crystal, method, remark, result
Sb2AsS2 (20-1) on an InP (100) substrate, r2SCAN+rVV10 with HSE06 band edges, -, valence band step from InP to Sb2AsS2 0.30 eV; conduction band step from InP to Sb2AsS2 -0.47 eV
Rh2Sn/AlGaN2 (000-1) interface, r2SCAN with HSE06 band edges, this method failed its lab check, Schottky barrier height for electrons 2.47 eV; Schottky barrier height for holes 1.71 eV
"crystalline Mo3TiN4/amorphous HfSiO4 interface, with 7 O/nm² at the interface", r2SCAN, a learned potential made the glass, work function of the metal surface exposed by separating the interface 6.107 eV
film of bcc W (110) on GaSb (110), r2SCAN+rVV10, -, d_min (film–substrate) 2.56 angstrom; interface dipole 1.02 eV